## reaction Rh(C2H4)2(Cp)* → Rh(cyclo[CCHCHCHCH])(C2H4)2* + H* on Rh(111) precovered with 5.1 O per nm², lateral cell area: 1.57 nm²
rev-vdW-DF2 results
remark: this method missed its lab check on clean surfaces' barriers; any barrier to entering the layer is left out
transition-state energy relative to the gas-phase reactant: -0.87 eV